Compound & Symmetry & System & Functional & Remark & Result \\
\hline
intermetallic ZrPtNi$_2$Pd$_2$ & Imm2 & - & DFT (PBEsol) & doubtful: the cell and its end members may not have kept one structure & energy relative to the composition-weighted average of ZrPtNi$_4$ and ZrPtPd$_4$ in their F$\bar{4}$3m forms 11.23 meV/atom \\
Ir4Pt2Al3Co3 & I4/mmm & - & PET-OMat-S (machine-learned potential) & - & arithmetic mean of the Voigt and Reuss shear moduli 94.38 GPa; Young's modulus (Voigt–Reuss–Hill average) 246.7 GPa; max. Γ phonon freq. (computed cell) 333.5 cm⁻¹; energy relative to the composition-weighted average of Ir$_2$PtAl$_3$ and Ir$_2$PtCo$_3$ in their P4/mmm forms 43.13 meV/atom; Poisson's ratio from the Hill-averaged bulk and shear moduli 0.307; longitudinal wave speed c$_L$ in a polycrystal 4.834 km s⁻¹ \\
intermetallic Ti$_3$Ta$_2$NbRu$_6$ & P$\bar{3}$m1 & W-on-Ta substitution (W$_{Ta}$), sublattice concentration 1/8 & SOGGA11 & doubtful: it includes the strain energy of another functional's geometry & ΔE$_{sub}$ 1.5 eV \\
(010) NaSO$_2$Br surface & P2$_1$/m & 8.2 Å thick film & DFT-LDA & doubtful: it includes the strain energy of another functional's geometry & E$_{surf}$ 0.3 J m-2 \\
(001) intermetallic Cr$_2$Al$_3$ surface & P4$_1$32 & 6.5 Å thick film & DFT (PBEsol) & doubtful & net magnetization 0.1 μB/atom \\
Sr$_3$SiN$_3$ & R$\bar{3}$ & - & r2SCAN meta-GGA & - & mean atomic volume 18 Å^3/atom \\
intermetallic Sr$_{11}$Ca & P4/mmm & neutral Sr-site vacancy (V$_{Sr}$) (site 2 of 5), Sr-rich environment, 24 atoms per supercell & DFT (PBEsol) & - & E$_f$ 1.1 eV \\
tetragonal scheelite bismuth vanadium tetraoxide & - & Zn-on-Bi substitution (Zn$_{Bi}$), sublattice concentration 1/4 & HSE06 hybrid DFT & - & calculated widest band gap in the vicinity of the Fermi level 2.934 eV; calculated E$_{LUMO}$ − E$_{HOMO}$ 0.000 eV \\
Hf5MnRh4 & P4/mmm & (110) surface, 6.8 Å film & DFT (PBEsol) & - & nearest-neighbor distance averaged over all atoms 2.702 Å; vertical distance between the film's topmost and bottommost nuclei 4.710 Å; minimum nearest-neighbour distance 2.629 Å \\
Nb$_4$InTe$_4$Se$_4$ & F$\bar{4}$3m & neutral Nb-site vacancy (V$_{Nb}$), 52-atom supercell, elemental reference states & r2SCAN meta-GGA & doubtful: the cells may differ in a second way, such as a distortion that only some of them made, so their differences needn't come from the stated change & E$_f$ 2.5 eV \\
intermetallic Mg$_{12}$PtIn$_3$ & P4/mmm & Sn-on-In substitution (Sn$_{In}$) (site 2 of 2), sublattice concentration 1/6 & optB86b-vdW & doubtful: it includes the strain energy of another functional's geometry & ΔE$_{sub}$ -0.3 eV \\
(001) intermetallic AgAl$_3$ surface & P4/nmm & 15.8 Å thick film & HSE06 hybrid DFT & - & work function 4.8 eV \\